1. the gas-phase dissociation CF2ICF2I → CF2I + CF2I, parent molecule: tetrafluoro-1,2-diiodoethane: ωB97M-V//ωB97X-D3(BJ) (remark: not checked against measurements) BDE at 0 K 3.70 eV
2. the gas-phase dissociation PdS → Pd + S: PBE0-D3(BJ)//ωB97X-D3(BJ) (remark: not checked against measurements) BDE at 0 K 2.75 eV
3. dissociation of InFI2 into InI2 and F in the gas phase: ωB97M-V//ωB97X-D3(BJ) (remark: not checked against measurements) BDE at 0 K 4.47 eV
4. gas-phase dissociation SnCl3(NHMe) → SnCl3 + NHMe: r²SCAN-D4//ωB97X-D3(BJ) (remark: not checked against measurements) BDE at 0 K 2.44 eV
5. the gas-phase dissociation BF2I → BF2 + I: ωB97M-V//ωB97X-D3(BJ) (remark: not checked against measurements) BDE at 0 K 3.53 eV
6. the gas-phase dissociation Sn(CH2tBu)Cl3 → SnCl3 + CH2tBu: r²SCAN-D4//ωB97X-D3(BJ) (remark: not checked against measurements) BDE at 0 K 2.57 eV
7. dissociation of InFI into InI and F in the gas phase: r²SCAN-D4//ωB97X-D3(BJ) (remark: not checked against measurements) BDE at 0 K 3.07 eV
8. dissociation of POF3 into POF2 and F in the gas phase: r²SCAN-D4//ωB97X-D3(BJ) (remark: not checked against measurements) BDE at 0 K 5.88 eV
9. dissociation of SiHFCl into SiHCl and F in the gas phase: CCSD(T)//ωB97X-D3(BJ) (remark: not checked against measurements) BDE at 0 K 5.10 eV
10. Co(CO)(NO)(PH3) + CO dissociation channel of the isolated Co(CO)2(NO)(PH3) molecule: ωB97M-V//ωB97X-D3(BJ) (remark: not checked against measurements; spin-contaminated) BDE at 0 K 1.21 eV
11. gas-phase dissociation HfCpH3 → HfCpH2 + H: r²SCAN-D4//ωB97X-D3(BJ) (remark: not checked against measurements) BDE at 0 K 3.25 eV
12. gas-phase dissociation c-C4H8 → C4H7 (SMILES [CH]1CCC1) + H, parent molecule: cyclobutane: CCSD(T)//ωB97X-D3(BJ) (remark: not checked against measurements) BDE at 0 K 4.22 eV
13. the gas-phase dissociation Ru(CO)3(NH3) → Ru(CO)3 + NH3: ωB97M-V//ωB97X-D3(BJ) (remark: not checked against measurements) BDE at 0 K 1.38 eV
14. gas-phase dissociation Mo(NCMe) → Mo + MeCN, NCMe: acetonitrile: PBE0-D3(BJ)//ωB97X-D3(BJ) (remark: not checked against measurements) BDE at 0 K 0.73 eV
15. gas-phase dissociation Nb(NtBu)F3 → NbF3 + NtBu: B2GP-PLYP-D3(BJ)//ωB97X-D3(BJ) (remark: not checked against measurements; a ground state's spin is unsure) BDE at 0 K 6.02 eV
16. gas-phase dissociation MoCp2Cl → MoCpCl + Cp: ωB97M-V//ωB97X-D3(BJ) (remark: not checked against measurements) BDE at 0 K 3.62 eV
17. gas-phase dissociation MoCl4(NMe2) → MoCl4 + NMe2: r²SCAN-D4//ωB97X-D3(BJ) (remark: not checked against measurements) BDE at 0 K 1.79 eV
18. W(CO)2 + N2 dissociation channel of the isolated W(CO)2(N2) molecule: B2GP-PLYP-D3(BJ)//ωB97X-D3(BJ) (remark: not checked against measurements) BDE at 0 K 1.60 eV
19. dissociation of WH2Cl into WHCl and H in the gas phase: r²SCAN-D4//ωB97X-D3(BJ) (remark: not checked against measurements) BDE at 0 K 2.95 eV
20. gas-phase dissociation EtCOOH → CH3CHC(O)OH + H, parent molecule: propionic acid: CCSD(T)//ωB97X-D3(BJ) (remark: not checked against measurements) BDE at 0 K 3.98 eV
21. gas-phase dissociation RhCp(chd) → Rh(chd) + Cp, chd: 1,3-cyclohexadiene: B2GP-PLYP-D3(BJ)//ωB97X-D3(BJ) (remark: not checked against measurements) BDE at 0 K 4.97 eV
22. SiCl3 + NH3 dissociation channel of the isolated SiCl3(NH3) molecule: ωB97M-V//ωB97X-D3(BJ) (remark: not checked against measurements) BDE at 0 K 0.34 eV
23. the gas-phase dissociation SiH2(SiMe3) → SiH(SiMe3) + H: CCSD(T)//ωB97X-D3(BJ) (remark: not checked against measurements) BDE at 0 K 3.11 eV
24. the gas-phase dissociation MoO2FCl → MoO2Cl + F: PBE0-D3(BJ)//ωB97X-D3(BJ) (remark: not checked against measurements) BDE at 0 K 5.47 eV
25. gas-phase dissociation SnH2(OMe)2 → SnH(OMe)2 + H: PBE0-D3(BJ)//ωB97X-D3(BJ) (remark: not checked against measurements) BDE at 0 K 2.92 eV
26. dissociation of TiH3Cl into TiH2Cl and H in the gas phase: PBE0-D3(BJ)//ωB97X-D3(BJ) (remark: not checked against measurements) BDE at 0 K 2.16 eV
27. SnF4 + H2O dissociation channel of the isolated SnF4(OH2) molecule: B2GP-PLYP-D3(BJ)//ωB97X-D3(BJ) (remark: not checked against measurements) BDE at 0 K 0.69 eV
28. gas-phase dissociation SiMe3Cl → SiMe3 + Cl: r²SCAN-D4//ωB97X-D3(BJ) (remark: not checked against measurements) BDE at 0 K 4.95 eV
29. the gas-phase dissociation Ge(OH)2 → Ge(OH) + OH: PBE0-D3(BJ)//ωB97X-D3(BJ) (remark: not checked against measurements) BDE at 0 K 4.40 eV
30. dissociation of SiH2FCl into SiH2Cl and F in the gas phase: B2GP-PLYP-D3(BJ)//ωB97X-D3(BJ) (remark: not checked against measurements) BDE at 0 K 6.54 eV
31. gas-phase dissociation InBr3(OMe2) → InBr2(OMe2) + Br: PBE0-D3(BJ)//ωB97X-D3(BJ) (remark: not checked against measurements) BDE at 0 K 3.37 eV
32. vapor-phase Au(NH3) splitting into one gold atom and NH3: B2GP-PLYP-D3(BJ)//ωB97X-D3(BJ) (remark: not checked against measurements) BDE at 0 K 0.52 eV